compound  system  functional  Hirshfeld charge on the In atom [e]  Hirshfeld charge on each Cl atom [e]  Hirshfeld charge on the hexafluoroacetylacetonato ligand [e]
gaseous InCl2(hfac)  name: dichloro(hexafluoroacetylacetonato)indium  ωB97X-D3(BJ)  0.67  -0.24  -0.19